According to one-shot HSE06 on r²SCAN+rVV10 orbitals and geometries, a freestanding Hf0.5Zr0.5O2 membrane with (111) faces and 3 cation layers, derived from the polar oIII polymorph (Pca2_1) (polar axis: c, ordering: alternate Hf/Zr planes, surface substitution: O → 2 F, count on each face: 4 per 45 Å² cell) (remark: not checked against measurements; includes the effect of the field from its faces' net charge; it may have no barrier to the lower form; only metastable) has a surface excess energy per unit area, averaged over the top and bottom surfaces and referenced to the crystal and free HF and H2O at 0 K of -0.731 J m⁻², a relative energy ΔE with the bulk m-phase (P21/c) and isolated HF and H2O at 0 K as reference states of -279.0 meV per cation and an oxygen-to-fluorine substitution energy of the bare film per O replaced by 2 F (reactant HF, byproduct H2O, negative if favorable) of -1.394 eV.

According to DFT-LDA, (La, Li) co-doped anatase TiO2 (1 La_Ti + 1 Li_i in 8 f.u.) (stress-free P1 structure, lowest-energy arrangement identified, parent anatase axes, a ≤ b) (remark: not checked against measurements) has a lattice parameter a of 3.761 Å, a unit-cell dimension b of 3.838 Å, a c-axis lattice constant of 10.158 Å, a V per formula unit of 36.66 Å³ and a max(abs(α − 90°), abs(β − 90°), abs(γ − 90°)) of 0.2 degrees.

According to rev-vdW-DF2, the reaction CH3CH(CH3)NC(CH3)NC(CH2)CH2* + O* → CH3C(CH3)NC(CH3)NC(CH2)CH2* + OH* on Cu(111) (remark: this method missed its lab check) has a barrier height from the separately adsorbed reactants of 0.96 eV.

According to r²SCAN, polar Pca2₁ ZrO2 containing Ca on 3.12% of cation sites together with compensating O-site vacancies on 1.56% of O sites ((111) layer, -1% biaxial strain, one quasi-random Zr31CaO63 structure, lowest polarization-inversion path found with no constraint on the path, 32 formula units) (remark: not checked against measurements) has a polarization switching barrier of 27.4 meV per formula unit.

At the transition-state theory on optB88-vdW//r²SCAN+rVV10 level, the reaction butanal → C4H8O(H)* (in which the surface's Si-H bond parts, with what it took from the surface in brackets) on Si(100) (2×1) reconstructed surface with every dimer atom capped by one H (1.18 nm² surface unit cell, gas-phase pressure of 10 Pa) (remark: r2SCAN+rVV10 missed its lab check on sticking probabilities; with estimated vibrations) shows a log10 of the net rate per site in s⁻¹ at 150 °C, ignoring competing reactions of -10.4, a log10 of the net rate per site in s⁻¹ at 250 °C, ignoring competing reactions of -8.6, a log10 of the net rate per site in s⁻¹ at 350 °C, ignoring competing reactions of -7.3 and a log10 of the net rate per site in s⁻¹ at 450 °C, ignoring competing reactions of -6.4.

According to LAK ΔSCF on r²SCAN geometries, an In atom (neighbours O at 2.11, 2.21, 2.22, 2.23 and 2.30 Å; H at 1.87 Å; nearest metal Zn at 3.08 Å; 1.87 Å from the defect) at interstitial H (charge -1; as H on metal; nearest metals In at 1.9 Å, In at 1.9 Å, Zn at 2.8 Å, Zn at 2.9 Å and In at 3.1 Å) in non-crystalline In-Zn oxide of metal composition In:Zn = 5:1 (remark: not checked against measurements; a learned potential made the glass; usually not the lowest form at this charge; includes a lasting rearrangement of the glass; without the cell's charged background, about 0.2 eV higher per unit of positive charge) has an In 3d core-level shift (CLS) from the mean In binding energy in the pristine film of 0.06 eV.

At the CCSD(T)//ωB97X-D3(BJ) level, the reaction Ni(O)H(g) + e⁻ → NiO⁺(g) + H(g) + 2e⁻ (remark: not checked against measurements; a ground state's spin is unsure) shows a minimum energy thermochemically required for the reaction at 0 K of 10.99 eV.

According to HSE06-D3(BJ)//r²SCAN+rVV10, the reaction N-H* + HfCl4 → N-HfCl3* + HCl at a full inhibitor layer of benzenethiol (bound by PhSH + NH2* → C6H5S* + NH3; 3.4 per nm²), less one molecule per cell, on amorphous Si3N4 with 4.3×10¹⁴ cm⁻² NH2 and 4.3×10¹⁴ cm⁻² NH (surface cell area 1.16 nm²) (remark: not checked against measurements; its edge-sharing tetrahedra may be unusually reactive; one patch of a glass that a learned potential made; the slab has a lower form) has a ΔE‡ relative to the separated reactants of -0.09 eV, an activation barrier relative to the adsorbed state of 1.46 eV, a shift of the transition-state energy by the inhibitor, inhibited less uninhibited surface, each at its best site of 1.41 eV, an adsorbed-product state energy with respect to the isolated reactants of -0.63 eV and an energy of the separated products relative to the separated reactants of -0.19 eV.

At the harmonic transition-state theory on RPBE//rev-vdW-DF2 level, the reaction Ir(CF3C(O)CC(CF3)O)* → Ir* + CF3C(O)CC(CF3)O* on Ir(211) (remark: the barrier may be too low, as DFT didn't follow the whole path) shows a log10 of the forward rate coefficient in s⁻¹ at 200 °C of 1.4, a log10 of the forward rate coefficient in s⁻¹ at 300 °C of 3.4, a log10 of the forward rate coefficient in s⁻¹ at 400 °C of 4.9 and a log10 of the reverse reaction rate per site in s⁻¹ at unit coverages and 300 °C of 1.7.

At the ωB97M-V/SMD//B3LYP-D4 with 12 explicit outer waters plus a DLPNO-CCSD(T) correction found without them level, the aqueous equilibrium [NbO(OH)3(H2O)2] + H2O2 ⇌ [NbO(O2)(OH)(H2O)3] + H2O (ligand, in any protonation state: peroxide) (remark: not checked against measurements, and ωB97M-V/SMD's mean absolute error on binding constants is 1.8 log units) shows a log_10 K (25 °C) of 9.9.

According to r²SCAN+rVV10//rev-vdW-DF2, Al(CH3CH(CH2)CH3)2(acac) adsorbed on Al-terminated RuAl(100) (acac: acetylacetonate) (remark: the same calculation in rev-vdW-DF2 missed its lab check) has a surface binding energy of the adsorbate, E_b (negative if bound) of -2.91 eV and a formation energy relative to Al(s), CH4(g), H2O(g) and H2(g) of 6.85 eV.

At the RPBE on rescaled rev-vdW-DF2 geometries level, inward diffusion of B at the Al/Ni-terminated NiAl(110) surface (1.4 B atoms/nm², from its most stable site up to 2.15 Å deep to that 2.15 to 4.3 Å deep) (remark: not checked against measurements) shows an overall barrier height excluding zero-point energy of 0.92 eV.

According to scalar-relativistic r²SCAN, an isolated pair of neutral Br and Xe atoms (lowest electronic state found, relative to the separate atoms) (remark: not checked against measurements) has an interaction potential at an internuclear distance of 0.7 Å of 946.0 eV, an interaction potential at an internuclear distance of 0.8 Å of 577.6 eV, an interaction potential at an internuclear distance of 0.9 Å of 365.0 eV, an interaction potential at an internuclear distance of 1 Å of 241.0 eV, an interaction potential at an internuclear distance of 1.1 Å of 164.4 eV and an interaction potential at an internuclear distance of 1.2 Å of 114.2 eV.

According to RPBE, N-vacancy-assisted migration of N-site S in rock-salt titanium mononitride (path: the lowest for long-range travel) (remark: not checked against measurements) has an activation energy for migration of 3.44 eV.

At the CCSD(T)//PBE0-D3(BJ) level, the gas-phase reaction ZrCp(NMe2)3 + NH3 → Zr(NH2)(NMe2)3 + CpH (remark: not checked against measurements) shows a reaction enthalpy ΔH_r at T = 298 K of 98.1 kJ/mol.

According to G0W0@r²SCAN + r²SCAN+rVV10 relaxation energies, P_i in In3AlAs4 (P-43m) (ordered alloy) (remark: a lower state may be missing; spin-orbit coupling matters here, and is left out; not converged with the cell's size; not checked against measurements) has a (1+/0) donor level above the valence band of 0.87 eV.

According to LAK on r²SCAN geometries, an O atom (bonded to 1 In, 1 Ga and 2 Zn; 3.20 Å from the defect) at an O vacancy holding two H (charge 0; as two H on metals; the missing O was bonded to 1 In and 3 Zn; nearest metals Zn at 1.9 Å, Zn at 1.9 Å, In at 2.1 Å, Zn at 2.2 Å and In at 3.6 Å) in amorphous In-Ga-Zn oxide (In:Ga:Zn = 5:1:6) (remark: such values missed their lab check; a learned potential made the glass) has a ¹⁷O C_Q of -3.38 MHz.

At the ωB97X-D3(BJ) level, gaseous Zr(NHMe)4⁺ (doublet, cation of: tetrakis(methylamido)zirconium) shows a Zr Hirshfeld charge of 0.76 e, a least positive Hirshfeld charge on one methylamido ligand of -0.04 e, a most positive Hirshfeld charge on one methylamido ligand of 0.36 e, a Hirshfeld ρ_s(Zr) of -0.01, a lowest Hirshfeld spin population on one methylamido ligand of 0.01 and a highest Hirshfeld spin population on one methylamido ligand of 0.92.

According to HISS, an As dangling bond (back-bonded to two Ga and one Al) near the Al2O3/As-terminated GaAs(001) interface (1.0 Å into the GaAs from interface 2, the lower As-terminated (001) face of GaAs against Al2O3, total charge 0, reaction: As-H → bare As + H in a nearby bond) (remark: one path at one site in one model; the bonds that change differ from those named; the products have a lower arrangement; not checked against measurements) has an activation energy of the reverse reaction of 0.63 eV and a reaction energy of 1.18 eV.

At the PBEsol ΔSCF on HSE06 geometries level, a Si atom (bonded to 4 O at 1.59 to 1.63 Å; 5.5 Å into the amorphous SiO2 from the interface at the C face (000-1) of 4H-SiC) in a stack of SiO2/4H-SiC stack with (0001) and (000-1) interfaces (model 2) (remark: atoms' shifts narrowly missed their lab check; one small model of the interface; the frozen core made Si's shifts 12% too large in test molecules; includes this model's interface dipole) shows a ΔBE(Si 2p) vs. the 4H-SiC interior mean of 2.56 eV, an initial-state Si 2p CLS relative to the 4H-SiC interior mean of 0.96 eV and a Si 2p final-state shift vs. the mean BE inside the 4H-SiC of 1.60 eV.

According to rev-vdW-DF2//r²SCAN+rVV10, the removal of one surface atom as H2O(g) on (-111) surface of hydroxylated monoclinic ZrO2, 4.5 bridging OH groups per nm², following adsorption of 4.5 HCl per nm² (1.33 nm² supercell) (remark: not checked against measurements; a rebuilt layer, which a real surface needn't reach; an upper bound) has an E_rem, lowest value among the sites found, any ligands sourced from the surface of 1.07 eV.

At the transition-state theory on ωB97M-V//r²SCAN+rVV10 level, HfI4 adsorbed on amorphous Al2O3 with 7.2 OH per 100 Å² of surface (surface cell area 1.11 nm²) (remark: not checked against measurements; includes a surface proton's move; one patch of a glass that a learned potential made; the slab has a lower form) shows an E_a(molecular desorption, 250 °C) in the Arrhenius rate law of 2.66 eV, a lg(k_des/s⁻¹), molecular desorption, T = 150 °C of -12.9, a lg(k_des/s⁻¹), molecular desorption, T = 250 °C of -6.8, a lg(k_des/s⁻¹), molecular desorption, T = 350 °C of -2.7 and a lg(k_des/s⁻¹), molecular desorption, T = 450 °C of 0.2.

At the RPBE//r²SCAN+rVV10 level, the reaction H2(g) + Cl* → H* + HCl(g) (exchange with a surface group; the two bonds swap partners) at a surface Si atom on Si(001)-(2×1):Cl with a single C atom directly beneath the reaction site (2.36 nm² supercell) (remark: not checked against measurements) shows an E_a from the adsorbed state of 2.24 eV, a ΔE_TS with reactants at infinite separation as reference of 2.25 eV and a reverse barrier from the adsorbed products of 1.83 eV.

At the r²SCAN+rVV10//rev-vdW-DF2 level, SiI3 adsorbed on the Co/Si-terminated CoSi2(110) surface (remark: the same calculation in rev-vdW-DF2 missed its lab check; some starts fell apart, so it may be short-lived) shows a formation energy taking HI(g), SiH4(g) and H2(g) as reference states of -4.12 eV.

According to G0W0@r²SCAN + r²SCAN+rVV10 relaxation energies, Ge on S's site in 1T-HfS2 (P-3m1) (remark: a charge may not be stable; a doubtful quasiparticle; not converged with the cell's size; not checked against measurements) has a (1-/2-) double acceptor level above the valence band of 1.93 eV.

At the ωB97X-D3(BJ) level, gaseous SiH2ClI⁻ (doublet, anion of: chloroiodosilane) shows a center-to-ligand Si-H separation of 1.490 Å, a Si–Cl distance of 2.235 Å, a Si–I distance of 2.750 Å, a θ(Cl–Si–H) of 98 degrees, a θ(Cl–Si–I) of 161 degrees and an angle subtended at Si by two H atoms of 107 degrees.

According to r²SCAN+rVV10, tetragonal (P42/nmc) HfO2 with Te on 6.25% of the cation sites (stress-free, one quasi-random Hf30Te2O64 cell) (remark: not checked against measurements; the tetragonal cell is distorted, and is tetragonal only on average) has an ε_∞ (mean) of 4.85.

At the RPBE + defect scattering theory level, Co_Mo in MoSi2 (molybdenum disilicide) (I4/mmm) (remark: not checked against measurements; only the initial slope, as a whole at.% may add far less; it's magnetic in only some functionals) shows an orientationally averaged specific residual resistivity (dilute limit) of 97.7 μΩ cm per at.%.

According to r²SCAN, a substrate-free layer, 1.1 nm thick, parallel to the (111) plane of Rh (rhodium metal) (Fm-3m) (5 atomic layers thick, top surface covered by an ordered fluorine overlayer at 8 atoms nm⁻², T = 300 K, current ∥ [1-21]) (remark: not checked against measurements; for the clean film: magnetic here, unlike the bulk, perhaps spuriously; for the clean film: functionals differ widely on its moments) has a ballistic conductance ratio G/G_clean (same crystallographic direction) of 0.856.

According to B2GP-PLYP-D3(BJ)//ωB97X-D3(BJ), the gas-phase ion-pair formation e⁻ + ZrCl3(NHtBu) → ZrCl3⁻ + NHtBu⁺ (rearranged) + e⁻ (remark: not checked against measurements; a ground state's spin is unsure; spin-contaminated) has a minimum energy thermochemically required for the reaction at 0 K of 7.92 eV.

At the r²SCAN level, N_i in monoclinic hafnia (P21/c) (defect charge +3, C1 point symmetry) shows an average distance between the defect N atom and 2 neighboring O atoms of 1.273 Å and a total spin moment m_spin of 0 μ_B.

At the PBE0-D3(BJ) on r²SCAN+rVV10 geometries level, the reaction Si-O + HF → Si-F + H-O of one molecule with one Si-O bond in amorphous SiO2 (low density) (attack on Si bonded to 4 O, cleaving one typical 1.62 Å bond to O that bridges 2 Si at 125°) (remark: the glass is a bond-switching model; the attacked bond doesn't fully break) shows a calculated Γ-point band gap of the cell at the transition state of 8.12 eV and a calculated E_g(Γ) of the product cell of 7.66 eV.